First-principles data

Crystal & Case & Method & Interatomic distance R(Ti-Cl) for the bond cleaved during the reaction [Å] & Mayer bond order of the Ti–Cl bond broken in the reaction & Interatomic distance R(Al-C) for the bond cleaved during the reaction [Å] & Mayer bond order of the Al–C bond broken in the reaction & Ti–C distance (bond formed in the reaction) [Å] & Mayer bond order of the Ti–C bond formed in the reaction \\
\hline
transition state of the gas-phase ligand exchange Ti(CH3)CpCl2 + Al(CH3)3 → Ti(CH3)2CpCl + Al(CH3)2Cl & 2-step reaction in the singlet state, step 1 & ωB97X-D3(BJ) & 2.35 & 0.78 & 1.99 & 0.93 & 3.01 & 0.17 \\